Simulation summary

r²SCAN predicts that L12 ScIr3 has a SC gap of 1.2 meV, a relative spread of SC gap values of 45 %, a London penetration length of 42 nm, a ξ of 42 nm, an electronic specific heat coefficient γ including electron-phonon enhancement of 21 mJ/(K² mol of formula units) and a density of states at the Fermi level for both spins of 1.19 per eV per atom.
r²SCAN gives Ba2HfZrO6 (Fm-3m, No. 225) (remark: without LO-TO splitting) a top zone-centre optical mode of 808 cm^-1.
r²SCAN predicts that GdOCl (P4/nmm, No. 129) (600 K) has a median mean free path (MFP) of heat-conducting phonons of 4.0 nm, a median group velocity of heat-carrying phonons of 2.5 km/s and a κ-weighted median phonon relaxation time of 1.8 ps.
r²SCAN gives ZnAlON (Pmc21, No. 26) (300 K) a cutoff frequency for 50% of the phonon heat transport in 100 nm grains of 115 cm^-1 and a cutoff frequency for 90% of the phonon heat transport in 100 nm grains of 410 cm^-1.
r2SCAN + SOC gives n-type carriers in PtP2O7 (P21/c, No. 14) a max. power factor/τ (Seebeck magnitude ≥ 100 μV/K, T = 300 K) of 8.7 ×10¹⁰ W/(m K² s).
r²SCAN gives AgCuPS4 (I-4, No. 82) (300 K) (remark: metallic, and in good metals electrons carry most of the heat; the lattice part leaves out scattering by electrons, so may be too high) a κ_L along a of 1.4 W/mK, a b-axis lattice thermal conductivity of 1.4 W/mK and a phonon thermal conductivity parallel to c of 1.2 W/mK.
r2SCAN+rVV10 gives TeSe (P1, No. 1) (600 K) a median phonon group velocity (heat-carrying modes, κ_max direction) of 1.6 km/s and a median lifetime of heat-carrying phonons along the direction of highest thermal conductivity of 6.4 ps.
HSE06 + SOC gives n-type carriers in CdZn3Se4 (P-43m, No. 215) a S at carrier concentration 1e+18 cm⁻³ and T = 900 K of -380 μV/K, a S at carrier concentration 1e+19 cm⁻³ and T = 900 K of -193 μV/K and a S at carrier concentration 1e+20 cm⁻³ and T = 900 K of -65 μV/K.